Calculated properties

Compound, Symmetry, System, Theory, EA [eV], observed
(110)-oriented chalcopyrite CuGaSe₂ surface, -, film thickness 4.0 Å, DFT-PBEsol, 3.73, CuGaSe2 (I-42d): electron affinity = 4 eV
CuV2O6, P-1, "(110) surface, 12.8 Å film", WC, 7.43, -